{"compound": "ilmenite-type MgGeO3(11-20) surface", "system": "9.8 Å thick layer", "method": "rigid-ion Morse (force field)", "E_surf [J/m²]": 1.92}
{"compound": "ordered K0.5Na0.5Au(110) surface", "space_group": "P4/mmm", "system": "8.0 Å thick layer", "method": "DFT (LDA)", "remark": "doubtful: it includes the strain energy of another functional's geometry", "E_surf [J/m²]": 0.36}
{"compound": "Ta2WSi6(001) surface", "space_group": "C222", "system": "13.1 Å thick layer", "method": "DFT-PBE", "E_surf [J/m²]": 2.19}
{"compound": "L12 FePd3(111) surface", "system": "4.5 Å thick layer", "method": "LDA (VWN)", "remark": "doubtful: it includes the strain energy of another functional's geometry", "E_surf [J/m²]": 1.92}